Simulation summary

r2SCAN predicts that Cs4TeSeO8 (Cmmm) has a formation energy of -1.25 eV/atom.